DFT-r2SCAN run on ordered KTa0.75Nb0.25O3 in #229 finished: heat of formation = -2.9 eV per atom
PBEsol0 run on Ba3SiN3 in #148 finished: calculated band-gap energy = 1.0 eV
DFT-HSE06 run on NdMgPO in #166, (11-20) in-plane biaxial strain of -0.8% finished: magnetic moment per atom = 0.8 μB/atom
PET-OMAD-S+D3(BJ) (machine-learned potential) run on Sc2YAlN4 in #8 finished: incompressibility = 193 GPa
SevenNet-0 (machine-learned potential) run on Sc6In2ON in #123 finished: C44 = 32.29 GPa, Poisson's ratio (Voigt–Reuss–Hill average) = 0.299, longitudinal wave velocity of the polycrystalline aggregate = 5.443 km s⁻¹, vt (polycrystal) = 2.913 km s⁻¹, Debye temperature from elastic wave velocities = 371.5 K
BEEF-vdW run on Sr2RuFeO6 in #12, uniaxial strain ∥ [100]: +0.5% finished: DOS near EF (about ±0.2 eV) = 0.533 states/eV per atom, near-EF spin polarization = 56.80 %
DFT-PBEsol run on mercury telluride in #181 finished: DOS near EF (about ±0.2 eV) = 0.046 states/eV per atom
r2SCAN-L run on CuIn2PtO6 in #146 finished: magnetic moment per atom = 0.1 μB/atom